Computed values

Q: What does PBEsol give for Ag$_{3}$Pd$_{2}$Hf (P4/mmm, #123)?
A: The bulk modulus is 147 GPa.

Task: estimate the r2SCAN+U result for Ta$_{6}$Mn$_{3}$O$_{11}$ (P$\bar{3}$m1, #164).
Answer: bulk modulus 202 GPa

Task: estimate the r2SCAN result for N$_{4}$H$_{16}$NbW$_{3}$O$_{12}$ (I$\bar{4}$m2, #119).
Answer: bulk modulus 212 GPa

Q: What does r2SCAN give for TmYO$_{4}$ (Cm, #8)?
A: The bulk modulus is 164 GPa.

Task: estimate the r2SCAN result for In$_{2}$P$_{12}$N$_{21}$ (C2/m, #12).
Answer: bulk modulus 81 GPa

Task: estimate the r2SCAN result for Sn$_{4}$Bi$_{4}$BaO$_{15}$ (Cmc2$_{1}$, #36).
Answer: bulk modulus 85 GPa

Task: estimate the r2SCAN result for Cs3Bi2NbV2O12 (C2/c).
Answer: bulk modulus 34 GPa

Q: What does r2SCAN give for Li4Ni3Ti2O9 (C2/m)?
A: The bulk modulus is 161 GPa.

Q: What does r2SCAN give for HgMgCa$_{4}$As$_{4}$ (P2$_{1}$, #4)?
A: The bulk modulus is 47 GPa.

Task: estimate the r2SCAN result for Mg$_{10}$Sc$_{3}$N$_{2}$ (R$\bar{3}$m, #166).
Answer: bulk modulus 56 GPa

Q: What does r2SCAN give for ScCa$_{2}$NaO$_{4}$ (Cmmm, #65)?
A: The bulk modulus is 119 GPa.

Q: What does r2SCAN give for Ta$_{2}$Sr$_{2}$BaSi$_{2}$N$_{8}$ (Pca2$_{1}$, #29)?
A: The bulk modulus is 93 GPa.

Task: estimate the r2SCAN+rVV10 result for Cu$_{6}$NaKS$_{4}$ (C2/m, #12).
Answer: bulk modulus 55 GPa

Task: estimate the r2SCAN result for Tc$_{4}$V$_{2}$Nb$_{8}$O$_{7}$ (P4/mmm, #123).
Answer: bulk modulus 236 GPa

Q: What does r2SCAN+U give for KMnVO4 (R-3)?
A: The bulk modulus is 59 GPa.

Task: estimate the r2SCAN result for ScSbSe (P4/nmm, #129).
Answer: bulk modulus 60 GPa

Task: estimate the r2SCAN+rVV10 result for CaLi$_{2}$Si$_{4}$S$_{4}$ (P$\bar{3}$m1, #164).
Answer: bulk modulus 60 GPa

Task: estimate the r2SCAN result for MgSi2B2O8 (Pnma).
Answer: bulk modulus 117 GPa

Task: estimate the r2SCAN result for MgCoMo4O8 (F-43m).
Answer: bulk modulus 227 GPa

Task: estimate the r2SCAN+U result for NiMgP$_{2}$O$_{7}$ (P1, #1).
Answer: bulk modulus 122 GPa

Task: estimate the r2SCAN result for Li$_{2}$AsP (P2$_{1}$/c, #14).
Answer: bulk modulus 39 GPa

Q: What does r2SCAN+rVV10 give for As$_{2}$O$_{2}$S (P1, #1)?
A: The bulk modulus is 11 GPa.

Q: What does r2SCAN give for Bi$_{3}$SbO$_{7}$ (P$\bar{1}$, #2)?
A: The bulk modulus is 83 GPa.

Q: What does r2SCAN give for HgMg$_{3}$As$_{16}$ (C2, #5)?
A: The bulk modulus is 49 GPa.